Simulation summary

r²SCAN+rVV10 on rescaled r²SCAN geometries gives interstitial carbon diffusion in nickel monosilicide in Pnma (remark: not checked against measurements; one hop wasn't confirmed by a DFT saddle, so a barrier may be higher; reaching this path from the most stable site may cost more) a [100] migration barrier ΔE_mig without zero-point vibrational energy (ZPVE) of 1.02 eV and an energy barrier for [100] diffusion with zero-point vibrational energy from r2SCAN of 0.99 eV.